First-principles data

N-for-O substitution in the near-interface region of an a-Al₂O₃/bixbyite In₂O₃(001) stack, depth into In₂O₃ (bixbyite) from interface 1: 7.2 Å | DFT-r2SCAN (remark: one site in one model; a metastable level in HSE06; the defect moves or rebonds away from this site; includes a wider rearrangement of the stack; an unsure charge correction; the same calculation in HSE06 missed its lab check) | ε(+4/+3) relative to the valence band maximum of bixbyite In₂O₃ 0.78 eV